Calculated properties

We ran r²SCAN on the neutral Mo_Al defect (next to 7 Al, 3 Cu and 2 Mo) in Al8CuMoTa [Cm, No. 8] (33-atom cell) and found that its average outward relaxation of the first-neighbor shell around the defect is -0.020 angstrom and its greatest distance moved by any host atom is 0.121 angstrom. We ran r²SCAN on the neutral V_Ga defect in GaZn2Nb [P4/mmm, No. 123] (32-atom cell) and found that its density of states within about 0.4 eV of the Fermi energy is 0.269 states/eV per atom. We ran rVV10 on a sheet of InGeS3 [P-31m] (4 layers) and found that its cleaving energy is 0.34 J m⁻². We ran r²SCAN on the (10-10) facet of SrSiV2O8 [P-3, No. 147] (13.8 Å film) and found that its theoretical Eg (direct) is 3.159 eV. We ran r2SCAN+SOC on the (001) surface of Ag4Zn2Ga5 [C2/m] (6.3 Å film) and found that its E_vac − EF is 4.40 eV. When Hf2Se [P6_3/mmc, No. 194] is calculated with PBEsol, the mean atomic volume is 20.3 Å3/atom. We ran r²SCAN on the (11-20) facet of InSbTe2 [R3m, No. 160] (4.3 Å film) and found that its valence band maximum below the vacuum level is 4.90 eV. We ran rev-vdW-DF2 on Pb substituting for Sn in Pd9NiSn2 [P4/mmm] (1 in 4) (remark: doubtful: it includes the strain energy of another functional's geometry) and found that its energy of substitution is 0.97 eV. We ran r²SCAN on the (11-20) facet of HfScP2 [R-3m, No. 166] (12.9 Å film) and found that its surface energy σ is 1.71 J m⁻². When the neutral V_Co defect (14-fold site) in Ga3Co4Fe [R-3m, No. 166] (32-atom cell) is calculated with PBEsol, the density of states within about 0.4 eV of the Fermi energy is 0.609 states/eV per atom, the spin polarization around the Fermi energy is -4.18 %, the total spin magnetic moment of the cell is 20 Bohr magnetons and the largest local magnetic moment (spin contribution) is 2.777 Bohr magnetons. We ran PET-OMAD-S (machine-learned potential) on the neutral V_Ir defect in Ga3IrTa2 [P6_3/mmc, No. 194] (36-atom cell, from the pure elements) and found that its formation enthalpy is 1.69 eV. We ran PBEsol on BiSn2Ag [P2_1/m, No. 11] and found that its density of states within about 0.4 eV of the Fermi energy is 0.451 states/eV per atom. We ran LDA on the (11-20) facet of ScLaSe2 [R-3m, No. 166] (15.9 Å film) and found that its E_vac − EF is 3.04 eV. When AlGaP2 [P2_1/m, No. 11] is calculated with GAM (remark: doubtful: it includes the strain energy of another functional's geometry), the formation energy is 0.01 eV/atom. We ran GAM on the Sb_C defect in rhombohedral silver fulminate (AgNCO) (1 in 6) and found that its total spin magnetic moment of the cell is 1 Bohr magnetons and its largest local magnetic moment (spin contribution) is 0.392 Bohr magnetons. When the (100) facet of ScNaK2F6 [I4/m, No. 87] (11.9 Å film) is calculated with HSE12s, the valence band maximum below the vacuum level is 8.66 eV. Measurements on Ni (Fm-3m) find a work function of 5.04 eV. We ran PBEsol on the (10-11) facet of hcp Ni [P6_3/mmc, No. 194] (9.4 Å film) and found that its E_vac − EF is 5.07 eV. We ran HSE06 on Sn3TeSe3 [P2_1/m, No. 11] and found that its density of states within about 0.4 eV of the Fermi energy is 0.288 states/eV per atom. When the neutral Ar_i defect in Ti2Zr2GeSi [P4mm, No. 99] (24-atom cell) is calculated with MGGAC, the density of states within about 0.4 eV of the Fermi energy is 0.638 states/eV per atom. When the (100) facet of Bi4Y5Se [I4/m, No. 87] (14.5 Å film) is calculated with HSE06, the theoretical VBM–CBM gap is 0.00 eV. We ran MACE-MPA-0 (machine-learned potential) on Zr6Hf2AsP7 [P4/mmm, No. 123] (far pair) and found that its energy change ΔE on forming the pair from isolated defects is 0.067 eV. When Ni2Pd3Fe3Mn2 [P4mm, No. 99] is calculated with r²SCAN (remark: not the ground state), the mean atomic volume is 13.3 Å3/atom. When the (010) facet of Al4CoTi [Amm2, No. 38] (9.8 Å film) is calculated with r²SCAN, the E_vac − EF is 4.25 eV. When the (110) facet of AlLa2Si [P2_1/m, No. 11] (10.0 Å film) is calculated with PBEsol, the surface energy σ is 1.22 J m⁻². We ran r²SCAN on the (010) facet of W3Ta4 [Cm, No. 8] (6.4 Å film) and found that its mean nearest-neighbour distance is 2.613 angstrom, its film thickness measured between the outermost atomic centers is 4.848 angstrom and its shortest interatomic contact is 2.500 angstrom. When the Ba_K defect (12-fold site) in CrK3O8 [I-42m, No. 121] (1 in 6) is calculated with PBEsol, the total spin magnetic moment of the cell is 3 Bohr magnetons and the largest local magnetic moment (spin contribution) is 1.358 Bohr magnetons. When a neutral Te-on-Hg antisite (site 3 of 3) in MgHg3Zn2Te6 [P3m1] (36-atom cell, from the pure elements) is calculated with HSE06 (remark: doubtful: it includes the strain energy of another functional's geometry), the formation enthalpy is 2.14 eV. When Ir8Ti [I4/mmm, No. 139] is calculated with PBEsol, the min. optical phonon freq. at Γ (imag. as negative) is 104.0 cm^-1. We ran PBEsol on CsY2TlSe4 [P-6m2] and found that its formation energy is -1.56 eV/atom. We ran HSE06 on CoRu3WSi5 [P4mm, No. 99] (remark: doubtful: it includes the strain energy of another functional's geometry) and found that its formation energy is -0.45 eV/atom. We ran SG4 on Nb3W9S17ClTe6 [P31m] and found that its density of states within about 0.4 eV of the Fermi energy is 0.229 states/eV per atom. When the (001) facet of Al2CoY [Cmcm, No. 63] (3.5 Å film) is calculated with r²SCAN, the mean nearest-neighbour distance is 2.449 angstrom, the film thickness measured between the outermost atomic centers is 2.507 angstrom and the shortest interatomic contact is 2.398 angstrom.